diamond cubic Si, H(i)–Pt(Si) complex, spin state with total moment 0 μB for defect charge +1 and 1 μB for defect charge 0 / HISS (remark: this method missed its lab check) / (+/0) defect level above the top of the valence band: 0.44 eV / donor ionization energy (+/0): 0.99 eV
Si2N2O (Cmc21), P(i), in the lowest-energy configuration along its migration path / PBEsol (remark: not checked against measurements) / relaxation volume in charge state -1 with the Fermi level at the valence band maximum: 10.9 Å3 / relaxation volume at charge -1, Fermi level at the bottom of the conduction band: 0.5 Å3
bare Cu(111), full inhibitor layer of methanethiol (bound by MeSH → CH3S* + ½ H2), 1.48 nm² cell, 6.1 molecules per nm² / r²SCAN+rVV10 (remark: this method missed its lab check on layers' densities and losses) / layer-averaged reaction energy per molecule: -1.28 eV / adsorption reaction energy of the weakest-bound molecule in the layer (negative = exothermic): -1.31 eV
gas-phase reaction Al(dmap)Cl2 → Al(dmap)Cl + Cl, dmap: 1-dimethylamino-2-propoxide / PBE0-D3(BJ) (remark: not checked against measurements) / ΔH_rxn at 298 K: 513.7 kJ mol⁻¹ / entropy change on reaction at a temperature of 298 K and a pressure of 1 bar: 139 J/(mol K)
O⁻ formation from gaseous Ge(O)H by electron-induced ion-pair dissociation, leaving GeH⁺ / B2GP-PLYP-D3(BJ)//ωB97X-D3(BJ) (remark: not checked against measurements) / thermochemical threshold at 0 K: 10.82 eV
gas-phase reaction VH4 + NH3 → VH3(NH2) + H2 / CCSD(T)//PBE0-D3(BJ) (remark: not checked against measurements; a large T1 diagnostic; the reactants first form a complex; the barrier from the reactants' complex may be much higher) / single-step enthalpy barrier at 298 K from separated reactants: -60.7 kJ mol⁻¹
the gas-phase reaction Ge(NEtMe)4 → Ge(NEtMe)3 + NEtMe / PBE0-D3(BJ) (remark: not checked against measurements) / bond dissociation energy at 298 K (as an enthalpy): 289.8 kJ mol⁻¹ / reaction entropy at a temperature of 298 K and a pressure of 1 bar: 229 J/(mol K)
an isolated pair of neutral Se and Y atoms, lowest electronic state found, classical scattering by the repulsive part of the potential, by centre-of-mass energy / scalar-relativistic Hartree-Fock (remark: not checked against measurements) / diffusion cross-section Q⁽¹⁾ at E = 100 eV: 4.83 Å² / diffusion cross-section Q⁽¹⁾ at E = 300 eV: 2.89 Å² / diffusion cross-section Q⁽¹⁾ at E = 1000 eV: 1.50 Å² / diffusion cross-section Q⁽¹⁾ at E = 3000 eV: 0.796 Å²